Computed values

r²SCAN+rVV10 gives C10H16N6O6 (space group P21/c, no. 14) a nearest-neighbour H–N distance of 1.05 Å, a nearest-neighbour C–H distance of 1.07 Å, a nearest-neighbour O–N distance of 1.25 Å and a nearest-neighbour C–N distance of 1.33 Å.

r2SCAN gives LaPd4CuSb2 (space group R-3m, no. 166) a nearest-neighbour Pd–Cu distance of 2.54 Å, a nearest-neighbour Pd–Sb distance of 2.63 Å and a nearest-neighbour La–Pd distance of 3.21 Å.